crystal	symmetry	functional	remark	calculated direct band gap [eV]
PrLuSe$_3$	Cmcm	optB88-vdW	4f levels left out	0.91